Calculated properties

diffusion of the Al self-interstitial along the Σ7 (321)[-111] symmetric tilt grain boundary in CsCl-type NiAl by RPBE (remark: not checked against measurements; the defect's lowest form includes an antisite, and might come apart) → segregation energy from the same defect in bulk NiAl (negative if bound) -3.63 eV
non-crystalline HfF4, reaction Hf(acac)3* + F* + Hacac(g) → Hf(acac)4* + HF(g) at a top Hf atom (originally bonded to 6 F), surface area of 1.39 nm² per cell by rev-vdW-DF2//r2SCAN+rVV10 (remark: not checked against measurements; a state may be metastable; crowded by its periodic images; includes a rearrangement of the surface; one site of one small amorphous model) → reaction energy of the ligand's uptake 0.64 eV